{"formula": "β-Si3N4(0001) (NH2: 6.0/nm², NH: 6.0/nm²)", "case": "reaction N-H* + W(NtBu)2(NMe2)2 → N-W(NtBu)(NHtBu)(NMe2)2* (addition across a double bond), calculated in a cell of 1.50 square nanometers", "xc": "HSE06-D3(BJ)//r2SCAN+rVV10", "remark": "not checked against measurements", "E(pre-reaction complex) − E(surface) − E(gas-phase reactant) [eV]": -0.92, "reaction energy relative to the separated reactants [eV]": 0.00, "energy of reaction from the separated reactants to the product, minimized over the sites tried [eV]": -0.31}